Computed values

Within HSE, C on Se's site in monoclinic As2Se3 [P21/c] (on the 4e site with 2 As neighbours at a mean 2.41 Å) is found to have a minimum C–Se interatomic distance in charge state 0 of 1.95 angstrom, a magnitude of the C displacement from its lattice site for defect charge 0 of 2.00 angstrom, a minimum C–As interatomic distance in charge state -2 of 1.88 angstrom and a magnitude of the C displacement from its lattice site for defect charge -2 of 1.20 angstrom.